Calculated properties

HSE06 with spin-orbit coupling where it matters, averaged at 300 K, over all directions predicts that Ag2GeBr4 in Cm has a ⟨m_h*⟩ (HSE06) of 0.31 mₑ. r2SCAN meta-GGA gives the (101) CoFeSi2 surface in P2_1 a surface energy per unit area of 2.22 J m⁻².